Computed values

Mo self-diffusion along the coincidence interface of Mo(110) with Ti(0001), matched at 15:14 surface cells, rotated by 0.4°, Ti strained by 1.4% and -0.6% / RPBE (remark: the same calculation in r2SCAN missed its lab check; an idealized interface; may depend on the cell's width; metastable, as the host can rebuild around the defect; the interface's composition is only metastable; not relaxed in its magnetic state) / E_f(Mo_i): -0.61 eV